First-principles data

TiS2I2, vanadium-for-Ti substitution in a sheet, 1 in 8; PBEsol; CBM depth below vacuum 4.99 eV
CuIrS2(001) slab (space group C2/m), 12.2 Å film; PBEsol; CBM depth below vacuum 4.73 eV
BaZnO2 (space group Pnma), (100) surface, 14.9 Å film; HSE06; CBM depth below vacuum 1.46 eV
WSTe (space group Imm2), freestanding sheet, 1 layer; r²SCAN; CBM depth below vacuum 3.77 eV